Simulation summary

Calculations on Ir2OsTe6 [Pnma] with r2SCAN yield a density ρ of 10.19 g/cm3, a ΔE vs. competing phases of 1 meV/atom and a cohesive energy Ec of 4.28 eV/atom.
Calculations on TiNbN2 [R-3m, No. 166] with r2SCAN yield a density ρ of 6.94 g/cm3, a ΔE vs. competing phases of 99 meV/atom, a cohesive energy Ec of 6.71 eV/atom and a D(EF) of 0.41 per eV per atom.
Calculations on In2O [Pa-3] with r2SCAN yield a density ρ of 4.97 g/cm3, a ΔE vs. competing phases of 699 meV/atom, a cohesive energy Ec of 2.87 eV/atom and a D(EF) of 0.12 per eV per atom. Experimentally, In2O (phase not stated) has a density of 6.99 g/cm³.
Calculations on Li2HfPd2Ag [P4/mmm] with r2SCAN yield a density ρ of 8.99 g/cm3, a cohesive energy Ec of 3.92 eV/atom and a D(EF) of 0.265 per eV per atom.
Calculations on Al4As2S3 [Pca21, No. 29] with r2SCAN+rVV10 yield a density ρ of 2.92 g/cm3, a ΔE vs. competing phases of 31 meV/atom and a cohesive energy Ec of 4.31 eV/atom.
Calculations on bismuth orthoniobate (BiNbO4) [C2/c, No. 15] with r2SCAN yield a density ρ of 7.69 g/cm3, a ΔE vs. competing phases of 18 meV/atom and a cohesive energy Ec of 5.63 eV/atom. As measured, BiNbO4 (phase not stated) has a density of 7.297 g/cm³ (from XRD lattice parameters).
With r2SCAN, we obtain for Fe2TiSb [Fm-3m] a density ρ of 8.38 g/cm3, a ΔE vs. competing phases of 137 meV/atom, a cohesive energy Ec of 4.29 eV/atom and a D(EF) of 0.29 per eV per atom.
Calculations on ZnPt3O7 [Pnma, No. 62] with r2SCAN yield a density ρ of 9.23 g/cm3 and a cohesive energy Ec of 4.25 eV/atom.
Calculations on LiMnCrO4 [P4122] with r2SCAN+U yield a density ρ of 4.30 g/cm3 and a ΔE vs. competing phases of -38 meV/atom.
Calculations on Fe12O13 [P-1] with r2SCAN+U yield a density ρ of 5.63 g/cm3 and a ΔE vs. competing phases of 40 meV/atom.
Calculations on nickel(II) chlorate (Ni(ClO3)2) [P21/c, No. 14] with r2SCAN+U yield a density ρ of 3.18 g/cm3 and a ΔE vs. competing phases of 61 meV/atom.
Calculations on ordered IrSb2.25As0.75 [R3, No. 146] with r2SCAN+rVV10 yield a density ρ of 9.21 g/cm3, a ΔE vs. competing phases of 32 meV/atom and a cohesive energy Ec of 4.43 eV/atom.
With r2SCAN, we obtain for BaLaAgO2 [Cmcm, No. 63] a density ρ of 5.39 g/cm3, a ΔE vs. competing phases of 147 meV/atom and a cohesive energy Ec of 5.25 eV/atom.
With r2SCAN, we obtain for ZrNb7 [Im-3m, No. 229] a density ρ of 8.30 g/cm3, a ΔE vs. competing phases of 60 meV/atom, a cohesive energy Ec of 6.28 eV/atom and a D(EF) of 1.50 per eV per atom.
With r2SCAN, we obtain for Cu7AgP16 [P1, No. 1] a density ρ of 4.44 g/cm3, a ΔE vs. competing phases of 13 meV/atom and a cohesive energy Ec of 3.66 eV/atom.
With r2SCAN+rVV10, we obtain for LaCuSbO [P4/nmm] a density ρ of 6.99 g/cm3, a ΔE vs. competing phases of 17 meV/atom, a cohesive energy Ec of 5.36 eV/atom and a D(EF) of 0.35 per eV per atom.